DFT results

With DFT (r2SCAN), we obtain for an In atom (bonded to 5 O; 3.71 Å from the defect) at an O vacancy holding two H (charge +2; as one H on metal and a hydroxyl; the missing O was bonded to 4 In; nearest metals In at 2.3 Å, In at 2.3 Å, In at 2.3 Å, In at 2.6 Å and Ga at 3.6 Å) in underdense amorphous InGaZnO4 of density 5.53 g/cm³ (remark: not checked against measurements; a learned potential made the glass; without the cell's charged background, about 0.2 eV higher per unit of positive charge; with the core hole its sign may differ) a ΔE_B(In 1s, initial state) with respect to the pristine-film In average of 0.16 eV and a change in the atom's initial-state In 1s binding energy on introducing the defect of 0.12 eV.